| crystal | case | method | remark | bond length C-H [Å] | height above the adsorbate-free surface's top heavy atom [Å] |
|---|---|---|---|---|---|
| surface of dried amorphous SiO₂, with exposed Si atoms under strain and 1.4 free OH per square nanometre | C atom (bonded to 2 H and 2 C; C-C 1.52 Å) of intact adsorbed BuPO3H2, adsorbed at a surface density of 0.69 × 10¹⁴ per cm² | r2SCAN+rVV10 | one small patch, and a learned potential made the glass; the surface is metastable, as it has a lower form; at best metastable, as a reacted form is lower | 1.10 | 3.0 |